DFT results

Mo$_2$SSe$_2$Te [P2$_1$/m, No. 11], (001) plane strained biaxially by -1.2% by HSE06@PBE -> calculated band-gap energy 1.40 eV
Cr2MoN3 [P-62c] by SevenNet-l3i5 (machine-learned potential) -> transverse elastic wave velocity in the polycrystal 4.404 km/s, θ$_D$ from elastic constants 708.7 K